First-principles data

With r2SCAN+rVV10, we obtain for a lone Na ad-atom on Au(100) a minimum adatom–Au distance in the ground-state adsorption geometry of 2.99 angstrom, an adsorption height at the most stable site, measured from the clean surface's topmost atom of 2.18 angstrom, a Bader charge at the lowest-energy site of 0.86 e and an absolute Hirshfeld spin moment of the adatom at its most stable site of 0.00 Bohr magnetons.